Computed values

formula & symmetry & case & method & remark & result \\
\hline
AgAuPt$_2$ & C2/m, no. 12 & +2.25% shear strain between [100] and [010] & PBEsol & - & mean distance to the nearest neighbour 2.778 Å; shortest distance from Au to its first shell of neighbours 2.780 Å; longest distance from Au to its first shell of neighbours 2.863 Å \\
Ag$_3$As (silver arsenide) & P6$_3$/mmc, no. 194 & - & PBE & - & volume 19.7 Å³ per atom \\
LiMg2 & P-3m1 & +2.25% uniaxial strain along [11-20], other dimensions held & PBEsol & - & density of states within about 0.2 eV of the Fermi level 0.435 states/eV per atom; energy relative to the unstrained cell 1.563 meV/atom; uniaxial stress, positive in tension 0.928 GPa \\
Sn$_8$AuPd & C222, no. 21 & +3% biaxial strain in the (100) plane & WC & doubtful & density of states within about 0.2 eV of the Fermi level 0.417 states/eV per atom \\